Crystal & Space group & Theory & Result \\
\hline
cubic Hf₂CoIr & Fm3̄m & r2SCAN & optical absorption per unit volume of a small spherical particle in water between 400 and 700 nm 12 μm²/μm³; optical absorption per unit volume of a small spherical particle in water between 700 and 1350 nm 5.4 μm²/μm³ \\
hexagonal KLiZnH₄ & P6₃ & HSE06 & calculated band gap Eg 5.57 eV \\
orthorhombic Cu₃CoO₆ & Cmmm & r2SCAN+U & unscreened free-electron (Drude) plasma energy 2.17 eV; smallest principal value of unscreened ħω_p 1.56 eV; onset of interband transitions 0.32 eV; opaque-surface solar absorptance α_sol 56 %; visible light transmission (VLT) through a 10 nm film 31 %; hyperbolic bandwidth 0.17 eV \\
rhombohedral ZnNi₄O₈ & R3̄m & r2SCAN+U & 3d orbital population per Zn atom (occupied states) 9.9; zinc 3d band centre (filled states only, valence band top at zero) -5.09 eV; 3d orbital population per Ni atom (occupied states) 8.0; nickel 3d band centre (filled states only, valence band top at zero) -4.34 eV; 2p orbital population per O atom (occupied states) 4.9; oxygen 2p band centre (filled states only, valence band top at zero) -4.16 eV \\
tetragonal Rb₄ScSbCl₁₂ & P4/mmm & r2SCAN & r2SCAN band gap before spin-orbit correction 1.34 eV \\
Nb2Rh3Ir3 & Pmmm & r2SCAN & niobium electric field gradient (Vzz) 1.11 ×10²¹ V/m²; asymmetry parameter of the electric field gradient at Nb 0.98; absolute value of the nuclear quadrupole coupling constant of niobium 8.57 MHz; highest-frequency Nb NQR line 1.31 MHz \\
LaNiIn2 & Cmcm & r2SCAN & mean atoms-in-molecules (AIM) charge on La 1.37 e; mean atoms-in-molecules (AIM) charge on Ni -0.78 e; mean atoms-in-molecules (AIM) charge on In -0.30 e \\
trigonal Y₂CuIn₃ & P3m1 & r2SCAN & imaginary part of the dielectric constant due to interband transitions at 3 eV 16; imaginary part of the dielectric constant due to interband transitions at 5 eV 7.2 \\